With rev-vdW-DF2, we obtain for ZrSn2S2Se4 (P3m1) (on the lattice of TiSn2S2Se4) (remark: doubtful: the gap is so narrow that the bands may be crossed or inverted) a calculated smallest direct gap of 0.668 eV. With rev-vdW-DF2, we obtain for ordered HfS₁.₂₅Te₀.₇₅ (Pm, #6) a density of states within about 0.4 eV of the Fermi level of 0.148 states/eV per atom.